Computed values

ωB97M-V//r²SCAN+rVV10 predicts that the etch step (*Si)SiCl3 → *SiCl + SiCl2(g) (SiCl2 leaving; once the site has reacted with 2 Cl2) on Si₀.₅Ge₀.₅(100)-(2×1) with one Cl per dimer atom (1.22 nm² slab cell) (remark: r2SCAN+rVV10 missed its lab check on desorption; a better way to the gas may need less; includes the strain of a crowded layer; one random arrangement of the alloy) has a desorption energy of the gaseous product of 0.33 eV.